RbNaLiAsCl6 (R3, #146) | HSE | mixing enthalpy with respect to R-3 RbLi2AsCl6 and R-3 RbNa2AsCl6: 4.800 meV/atom